Computed values

With HSE06-D3(BJ)//r2SCAN+rVV10, we obtain for the reaction Mg* + 2 F* + Hhfac(g) → Mg vacancy + MgF(hfac)(g) + HF(g) at a top Mg atom (originally bonded to 5 F) on MgF2(110) (cell area 1.58 nm²) (remark: r2SCAN+rVV10 missed its lab check on which materials etch) an overall reaction energy per atom removed of 5.02 eV.
With RPBE//r2SCAN+rVV10, we obtain for the reaction Mg* + 2 Htfac(g) → Mg vacancy holding 2 H + Mg(tfac)2(g) (tfac = trifluoroacetylacetonate) at a top Mg atom (originally bonded to 5 O) on adsorbate-free MgO(100) (cell area 1.41 nm²) (remark: r2SCAN+rVV10 missed its lab check on which materials etch) an overall reaction energy per atom removed of -0.15 eV.
Calculations on the reaction Ag* + Cl* + SMe2(g) → Ag vacancy + AgCl(SMe2)(g) at a top Ag atom (originally bonded to 4 Cl) on AgCl(100) (cell area 1.81 nm²) with RPBE//r2SCAN+rVV10 (remark: not checked against measurements; the whole slab distorted, so it may not be the real surface) yield an overall reaction energy per atom removed of -0.15 eV.
With r2SCAN+rVV10, we obtain for the reaction Rh* + HCOOH(g) → Rh(HCOO)(g) + 0.5 H2(g) at the added Rh atom (originally bonded to 3 Rh) on Rh(111) surface with an adatom (cell area 1.55 nm²) (remark: not checked against measurements; r2SCAN+rVV10's magnetism here may be an artefact) an overall reaction energy per atom removed of 3.07 eV.
Calculations on the reaction In* + 3 F* + 3 CH3OH(g) → In vacancy + In(OCH3)3(g) + 3 HF(g) at a top In atom (originally bonded to 3 O and 3 F) on surface-fluorinated bixbyite In2O3(111) (F coverage: 3.4 atoms/nm²) (cell area 1.78 nm²) with ωB97M-V//r2SCAN+rVV10 (remark: r2SCAN+rVV10 missed its lab check on which materials etch) yield an overall reaction energy per atom removed of 7.76 eV.
Calculations on the reaction Hf* + 4 F* + 2 CH3COOH(g) → Hf vacancy + HfF2(CH3COO)2(g) + 2 HF(g) at a top Hf atom (originally bonded to 6 F) on HfF4(100) (1.52 nm² cell) with r2SCAN+rVV10 (remark: this method missed its lab check on which materials etch) yield an overall reaction energy per atom removed of 3.72 eV.
Calculations on the reaction Sc* + 3 F* + 3 Al(CH3)3(g) → Sc vacancy + Sc(CH3)3(g) + 3 AlF(CH3)2(g) at a top Sc atom (originally bonded to 6 F) on ScF3(100) at its sixfold site (1.62 nm² cell) with r2SCAN+rVV10 (remark: this method missed its lab check on which materials etch; includes a rearrangement of the surface; the vacancy's form may be peculiar to r2SCAN+rVV10) yield an overall reaction energy per atom removed of 6.21 eV.
Calculations on the reaction Al* + 3 F* + 2 Zn(C2H5)2(g) → AlF(C2H5)2(g) + 2 ZnF(C2H5)(g) at the added Al atom (originally bonded to 5 F) on defective α-AlF3(01-12) surface with one AlF3 added as an ad-unit (cell area 1.92 nm²) with rev-vdW-DF2//r2SCAN+rVV10 (remark: r2SCAN+rVV10 missed its lab check on which materials etch) yield an overall reaction energy per atom removed of 4.13 eV.
Calculations on the reaction Cu* + 2 Cl* + HI(g) → Cu vacancy + CuClI(g) + HCl(g) at a top Cu atom (originally bonded to 4 Cl) on CuCl2(001) (cell area 1.67 nm²) with r2SCAN+rVV10 (remark: this method missed its lab check on which materials etch; a lower magnetic state may exist) yield an overall reaction energy per atom removed of 3.15 eV.
Calculations on the reaction Sn* + 4 F* + 2 Al(CH3)3(g) → Sn vacancy + SnF2(CH3)2(g) + 2 AlF(CH3)2(g) at a top Sn atom (originally bonded to 6 F) on SnF4(001) (cell area 1.65 nm²) with RPBE//r2SCAN+rVV10 (remark: r2SCAN+rVV10 missed its lab check on which materials etch) yield an overall reaction energy per atom removed of -1.66 eV.
Calculations on the etch reaction 1/2 Ga2O3(s) + 3 HCl(g) + PMe3(g) → GaCl3(PMe3)(g) + 1.5 H2O(g) of bulk Ga2O3 [C2/m] with RPBE//r2SCAN+rVV10 (remark: only r2SCAN+rVV10 has a lab check's verdict) yield an overall reaction energy per atom removed of -2.18 eV.
Calculations on the etch reaction 1/2 Cr2O3(s) + 3 Hhfac(g) → Cr(hfac)3(g) + 1.5 H2O(g) of bulk Cr2O3 [R-3c] with RPBE//r2SCAN+rVV10 (remark: only r2SCAN+rVV10 has a lab check's verdict) yield an overall reaction energy per atom removed of -0.80 eV.